First-principles data

Crystal & System & Method & Remark & Result \\
\hline
V_Si(H)_4 complex in the near-interface region of Si₄O₅N₂ on Si(001) & 1.0 angstroms inside the silicon from interface 1 & HISS & one site in one model; not checked against measurements & energy released on binding 4 free H atoms at constant charge 0 12.23 eV; binding energy vs. 4 free H atoms (bound if > 0), Fermi energy at the valence-band maximum of Si 11.53 eV; Eb relative to 4 isolated H atoms (Eb > 0 if bound), EF at midgap of Si 12.23 eV; dissociation energy into 4 free H atoms, Fermi level at the CBM of Si 12.23 eV \\
V_Si(H)_4 complex in the near-interface region of HfO₂ on Si(001) & 3.1 Å deep in Si, interface 1, top HfO₂/Si(001) interface & HSE06 & one site in one model; includes a wider rearrangement of the stack; not checked against measurements & energy released on binding 4 free H atoms at constant charge 0 11.51 eV \\